LiSbSeS [Cc] | WC (remark: doubtful: it includes the strain energy of another functional's geometry) | energy of mixing from LiSbS2 and LiSbSe2 in the C2/c structure 7.977 meV/atom